bixbyite indium sesquioxide, Ga substituting for In adjacent to Mo substituting for In (Ga_In–Mo_In), charge +1, spin 1, on the In site with 6 O at a mean 2.18 Å and the In site with 6 O at a mean 2.19 Å, about C1 symmetry, nucleus: In with 6 O at 2.16 to 2.27 Å, 3.38 Å from the atom with the most spin | r²SCAN on HSE06 geometries (remark: the isotropic part lacks core polarization) | isotropic part of the ¹¹⁵In hyperfine interaction 155 MHz | b(¹¹⁵In) (A∥ = a + 2b) 1.66 MHz